We ran r²SCAN on hydrogen interstitial defect in amorphous In-Si-Zn oxide of metal composition In:Si:Zn = 3:1:2 (145-atom sample no. 5) (remark: a learned potential made the glass; the activation energy is too high, to judge by measurements on In-Ga-Zn oxides) and found that its macroscopic migration barrier, highest saddle on the easiest long-range path minus deepest-site energy, q = +1 is 1.29 eV. We ran PBEsol on the band of the bend of CH bonded to two C (mixed with the C-C stretch of CH bonded to two C; the 4th highest in wavenumber of 9 such; one mode per cell) at the reacting site after the step Si-H* + SiPh(OMe)3 → Si-SiPh(OMe)2* + MeOH on Si(100)-(2×1):H with one H bonded to each Si of every dimer (1.2 nm² cell) (remark: the product may have lower forms) and found that its ω_harm is 1065 cm^-1. When O atom transfer from adsorbed CH2C(O)CHC to the Al-terminated Ni2Al3(10-11) surface, leaving CH2CCHC* is calculated with rev-vdW-DF2 (remark: not checked against measurements), the ΔE_r (each adsorbed species calculated separately) is -0.57 eV. We ran r2SCAN on HSE06 geometries on the N–Al complex (N_O–Al_Y) in bixbyite Y2O3 (charge 0, spin 1/2, on the Y site with 6 O at a mean 2.28 Å, about C1 symmetry, nucleus: N with 1 Al at 1.95 Å and 3 Y at 2.46 to 2.56 Å, part of the defect and with the most spin) (remark: in a test radical the isotropic part was over 25% off the all-electron value) and found that its ¹⁴N isotropic hyperfine coupling constant is 43.8 MHz and its dipolar hyperfine coupling T of ¹⁴N (A∥ = A_iso + 2T) is 36.9 MHz.